transition-state theory on HSE06-D3(BJ)//r²SCAN+rVV10 run on β-Si3N4(0001) with 6.0 NH2 and 6.0 NH per nm², reaction N-SiH2Cl* + NH3 + NH3 → N-SiH2(NH2)* + NH3·HCl (co-reactant's ligand exchange; following N-H* + SiH2Cl2 → N-SiH2Cl* + HCl; the grafted Si is bonded to one NH of the surface), 1.50 nm² cell (remark: r2SCAN+rVV10 missed its lab check on barriers; the products lie above the transition state) finished: common logarithm of the rate constant in s⁻¹ for the adsorbed reactant to cross the barrier at 100 °C = 6.9, common logarithm of the rate constant in s⁻¹ for the adsorbed reactant to cross the barrier at 200 °C = 8.0, common logarithm of the rate constant in s⁻¹ for the adsorbed reactant to cross the barrier at 300 °C = 8.7, common logarithm of the rate constant in s⁻¹ for the adsorbed reactant to cross the barrier at 400 °C = 9.2